Computed values

Formula & Space group & Case & Functional & Remark & Result & lab value \\
\hline
defect chalcopyrite ZnGa2S4 & I-4 & - & PBEsol & - & hole effective mass m$_h$* harmonically averaged over directions 0.435 m₀; Hill shear modulus 30.56 GPa; Young's modulus (Voigt–Reuss–Hill average) 75.73 GPa; elastic stiffness coefficient c$_{11}$ 70.99 GPa; elastic stiffness coefficient c$_{12}$ 33.79 GPa & - \\
rock-salt barium telluride & Fm$\bar{3}$m, cubic & uniaxial strain ε = +0.75% along [110] & rSCAN & - & hole effective mass m$_h$* harmonically averaged over directions 0.410 m₀; energy relative to the unstrained structure 0.262 meV atom⁻¹; uniaxial stress (tension positive) 0.278 GPa & - \\
half-Heusler ScNiSb & - & 7.5 GPa & r²SCAN & - & hole effective mass m$_h$* harmonically averaged over directions 0.337 m₀ & - \\
hexagonal lithium phosphide & P6$_3$/mmc, hexagonal & - & PBE+D3 & - & hole effective mass m$_h$* harmonically averaged over directions 0.677 m₀ & - \\
GaAl$_2$As$_3$ & I$\bar{4}$m2, tetragonal & - & PBEsol & - & hole effective mass m$_h$* harmonically averaged over directions 0.180 m₀ & - \\
wurtzite zinc oxide & - & (0001)-plane biaxial strain: -2.25%, cell clamped out of plane & LDA & - & hole effective mass m$_h$* harmonically averaged over directions 0.484 m₀; energy relative to the unstrained structure 13.85 meV atom⁻¹; mean in-plane stress σ$_∥$ (positive = tensile) -8.860 GPa & unstrained ZnO (P63mc): hole mass = 0.59 m_e (overall value) \\
Li$_2$Zn$_2$AsP & P$\bar{4}$m2, tetragonal & 1:1 superlattice & LDA & - & hole effective mass m$_h$* harmonically averaged over directions 0.186 m₀ & - \\
TiCoAs & F$\bar{4}$3m, cubic & same cell size and shape as TiCoSb & PBEsol & - & hole effective mass m$_h$* harmonically averaged over directions 0.674 m₀; maximum spin magnetic moment on a single atom 0.000 μB & - \\
indium(I) chloride & Cmcm, orthorhombic & - & PBE & - & hole effective mass m$_h$* harmonically averaged over directions 0.418 m₀ & - \\
AlSb & F-43m & +0.75% uniaxial strain along [111] & PBEsol & - & hole effective mass m$_h$* harmonically averaged over directions 0.173 m₀; Hill shear modulus 29.15 GPa; Young's modulus (Voigt–Reuss–Hill average) 73.84 GPa; energy relative to the unstrained structure 0.484 meV atom⁻¹; uniaxial stress (tension positive) 0.677 GPa & unstrained AlSb (F-43m): shear modulus = 33 GPa (polycrystal, 298 K), Young's modulus = 83 GPa (polycrystal, 298 K); unstrained AlSb (zincblende, F-43m): hole mass = 0.4 m_e (300 K) \\
BeZnS$_2$ & P$\bar{4}$m2, tetragonal & uniaxial strain ε = -3.6% along [001] & SCAN & - & hole effective mass m$_h$* harmonically averaged over directions 0.453 m₀; energy relative to the unstrained structure 6.164 meV atom⁻¹; uniaxial stress (tension positive) -3.072 GPa & - \\
rhombohedral germanium selenide & R3m, rhombohedral & - & PBEsol & doubtful: the gap is so narrow that the bands may be inverted & hole effective mass m$_h$* harmonically averaged over directions 0.241 m₀ & - \\
wurtzite aluminum nitride & - & (0001) plane strained biaxially by -2.25% & PW91 & - & hole effective mass m$_h$* harmonically averaged over directions 0.877 m₀ & - \\
tetragonal germanium disulfide & I$\bar{4}$2d, tetragonal & - & PBEsol & - & hole effective mass m$_h$* harmonically averaged over directions 0.566 m₀ & - \\
GaAl2P3 & I-4m2 & -0.8% uniaxial strain along [001] & PBEsol & - & hole effective mass m$_h$* harmonically averaged over directions 0.349 m₀; energy relative to the unstrained structure 0.364 meV atom⁻¹; uniaxial stress (tension positive) -0.684 GPa & - \\
ZB indium phosphide & - & - & PBE+D3(BJ) & - & hole effective mass m$_h$* harmonically averaged over directions 0.120 m₀ & hole mass = 0.56 m_e (300 K) \\